Calculated properties

orthorhombic Th3Co2Ge5Si2 in #65 by the learned potential PET-OMATPES, at its own relaxed structure and not DFT's -> equilibrium volume predicted by a machine-learned interatomic potential 18.84 Å³ per atom, formation energy ΔEf with structures relaxed and evaluated by a machine-learned interatomic potential -0.620 eV/atom, formation energy with respect to competing phases, with relaxations and energies from the same ML interatomic potential 49 meV per atom